Calculated properties

oxygen vacancy with incorporated hydrogen near the interface between amorphous ZrO$_2$ and the amorphous Al$_2$O$_3$ beneath it, 5.2 Å into the amorphous Al2O3 from interface 1 / HSE06 hybrid DFT (remark: one site in one model; a nearby site is lower; a lower state of another sort isn't counted; a lower structure may be missing; the passivant doesn't stay bonded at the defect; binding against interstitial H probably comes from the glass's unlike sites, not an attraction; includes a wider rearrangement of the stack; its depth differs with its charge; not checked against measurements) / binding energy (positive if bound) relative to interstitial H 4.7 Å into the amorphous Al2O3 (Fermi level at mid-gap of amorphous ZrO2): 1.51 eV
monoclinic ZrO$_2$, niobium–yttrium defect pair (Nb$_{\mathrm{Zr}}$–Y$_{\mathrm{Zr}}$), charge +1, spin 1/2, about C1 symmetry, nucleus: O with 2 Zr at 2.17 to 2.19 Å and 1 Y at 2.36 Å, with the most spin / DD-PBE0 on HSE06 geometries / isotropic ¹⁷O hyperfine coupling a: -39.2 MHz / axial ¹⁷O hyperfine coupling b (A∥ = a + 2b): -118 MHz / quadrupole coupling eQVzz/h of ¹⁷O: -14.3 MHz / net spin on the atom (in its Voronoi cell): 0.799 electrons
zinc-blende InP (space group F-43m), S on P's site next to interstitial H, charge 0, atom: S with 4 In at 2.58 to 3.20 Å, part of the defect / PBEsol ΔSCF on r2SCAN geometries (remark: such values missed their lab check, which had only other elements; one k-point can split like atoms by about 0.3 eV) / core-level S 2p binding-energy shift (relative to S on P's site at charge +1): -0.56 eV
O at an interstitial site in the Σ3(111)[1$\bar{1}$0] symmetric tilt grain boundary of bcc W, one O atom per 0.17 nm² of boundary, pulled along its normal at 0 K with the lateral lattice held, 30-site bicrystal 4.5 Å across at its narrowest with boundaries 14 Å apart, strain counted from the clean bicrystal's length / r2SCAN meta-GGA (remark: not fully relaxed) / radius of the largest void, to the nearest nucleus (at 12% strain): 2.6 Å / largest lateral slip between neighbouring atoms (at 12% strain): 1.5 Å
SiO$_2$ on (001) silicon (model 2), O atom (bonded to 2 Si at 1.64 to 1.65 Å with an angle of 163°; 3.8 Å from the defect's centre; 2.4 Å into the amorphous SiO2 from the other interface) at interstitial H (charge +1; 5.4 Å into the amorphous SiO2 from the interface) in a stack / PBEsol ΔSCF on HSE06 geometries (remark: atoms' shifts narrowly missed their lab check; one small model of the interface) / core-level O 1s binding-energy shift (relative to the same atom without the defect): 0.59 eV / initial-state part of the O 1s shift (relative to the same atom without the defect): 0.61 eV / final-state (screening) part of the O 1s shift (relative to the same atom without the defect): -0.02 eV
amorphous In-Ga-Zn-O (In:Ga:Zn = 2:3:1), 11 non-hydroxyl O atoms (those within 4 Å of the defect) at interstitial H (charge -1; as a hydroxyl; nearest metals In at 2.6 Å, In at 2.7 Å, In at 2.7 Å, In at 2.8 Å and In at 2.9 Å) / r2SCAN meta-GGA (remark: not checked against measurements; a learned potential made the glass; it may ionize in a larger cell; metals trap two of the electrons, and in HSE06 such forms are almost never as stable as charge +1; includes a lasting rearrangement of the glass; without the cell's charged background, about 0.2 eV higher per unit of positive charge) / mean initial-state O 1s binding-energy shift (relative to the same atoms without the defect): -0.13 eV
single Ag adatom on hydroxylated monoclinic HfO2(-111), with 2.3 terminal OH and 2.3 bridging OH per nm², unreacted with the surface / HSE06+D3(BJ)//r2SCAN+rVV10 (remark: the same calculation in r2SCAN+rVV10 missed its lab check) / binding energy against the free atom (positive if bound): 0.73 eV
gas-phase reaction Ru(C2H5)Cp(CO)2 + SiCl(OSiH3)3 → RuCpCl(CO)2 + Si(OSiH3)3(CH2CH3), second reactant: a molecular model of a chloride; surface modeled: silica / transition-state theory with Eckart tunneling on ωB97M-V//ωB97X-D3(BJ) (remark: not checked against measurements) / log10 of the reaction probability per collision (100 °C, high-pressure limit): -31.3 / log10 of the reaction probability per collision (200 °C, high-pressure limit): -26.4 / log10 of the reaction probability per collision (300 °C, high-pressure limit): -23.1 / log10 of the reaction probability per collision (400 °C, high-pressure limit): -20.8